DFT results

Within r2SCAN+rVV10, vacancy-compensated Ga-doped Pca2₁ Hf<sub>0.5</sub>Zr<sub>0.5</sub>O<sub>2</sub>, Ga on 12.5% of cation sites and vacancies on 3.12% of O sites ((001) film at -2% biaxial strain, one quasi-random Hf14Zr14Ga4O62 cell) is found to have a mean polar displacement of the anions from their fluorite sites of 0.255 Å.